Computed values

Q: What does r2SCAN+rVV10 give for a neutral Sn atom on Si's site in Si(110) with hydrogen termination (1.25 nm² surface cell)?
A: The change in the cell's outward dipole (with Sn in the top atomic layer, from the slab with Sn in the sixth atomic layer) is 0.00 e Å, the change in the cell's outward dipole (with Sn in the second atomic layer, from the slab with Sn in the sixth atomic layer) is 0.02 e Å, the change in the cell's outward dipole (with Sn in the third atomic layer, from the slab with Sn in the sixth atomic layer) is 0.00 e Å and the change in the cell's outward dipole (with Sn in the fourth atomic layer, from the slab with Sn in the sixth atomic layer) is 0.00 e Å.

Task: estimate the HSE result for the point defect B$_{Ti}$ in anatase (titanium dioxide) (remark: the host's gap is unsure; not checked against measurements).
Answer: (3+/2+) triple donor level above the valence band 1.05 eV and (3+/2+) triple donor level below the conduction band 2.63 eV

Task: estimate the DFT-LDA result for a parallel heterobilayer of ZrS$_2$ on GaSe with AbbA BcA stacking (stacking sequence read from the bottom up, capital letters denote anions, lattice-matched by strain) (remark: not checked against measurements).
Answer: vertical separation between the closest atomic planes of neighboring layers 2.929 Å, electrostatic potential jump from the vacuum below to the vacuum above -104.3 mV, interlayer shear mode of rigid layers 17.5 cm^-1 and rigid-layer compressional mode frequency 36.1 cm^-1

Task: estimate the HSE result for O vacancy with added H near the amorphous HfO$_2$/amorphous InGaZnO$_4$ interface (1.1 Å deep in a-HfO$_2$, measured from interface 1) (remark: one site in one model; a metastable level; the passivant doesn't stay bonded at the defect; includes a wider rearrangement of the stack; its depth differs with its charge; this method missed its lab check).
Answer: ε(+2/+1) − E$_{VBM}$, a-InGaZnO$_4$ 1.68 eV

Q: What does RPBE give for Re on Ti's site in alpha-Ti (P63/mmc) (remark: the same calculation in PBEsol missed its lab check)?
A: The V$_{rel}$ is -4.3 Å³, the strain derivative of the formation energy under tensile biaxial strain in the (001) plane is 21 meV/%, the strain sensitivity of the defect formation energy under [100] uniaxial tensile stress, signed minimum over orientations is -76 meV/% and the strain derivative of the defect formation energy for uniaxial stress along [100] (tensile strain positive), maximum over defect orientations is 48 meV/%.

Q: What does rev-vdW-DF2 give for tBuNH2 adsorbed on bare RuAl(110) (intact molecule, surface coverage 1.00 nm^-2)?
A: The shortest N-Ru bond length between adsorbate and surface is 2.27 Å.

Q: What does r2SCAN on r2SCAN+rVV10 geometries give for a surface O atom (bonded to Al, and to Mo of the adsorbate; 0.9 Å above the adsorbate-free surface's top heavy atom) beside intact adsorbed MoOCl4 on clean α-Al$_2$O$_3$(0001) surface (surface coverage 0.73 nm⁻²) (remark: partly dissociated, with a bond stretched by over 18%; a bond of the surface opens)?
A: The Bader atomic charge q(O) in the electronic ground state is -1.08 e.

Task: estimate the r²SCAN result for an O atom (bonded to 4 In; 3.78 Å from the defect) at an O vacancy (charge +2; the missing O was bonded to 2 In and 1 Ga; nearest metals In at 2.1 Å, Ga at 2.4 Å, In at 2.8 Å, In at 3.1 Å and In at 3.5 Å) in amorphous indium-gallium oxide (3:1 In:Ga) (remark: not checked against measurements; a learned potential made the glass; includes a lasting rearrangement of the glass; without the cell's charged background, about 0.2 eV higher per unit of positive charge; with the core hole its sign may differ).
Answer: initial-state O 1s core-level binding energy shift relative to the O average in the defect-free film 0.04 eV and O 1s binding energy shift in the initial-state approximation, relative to the same atom without the defect -0.48 eV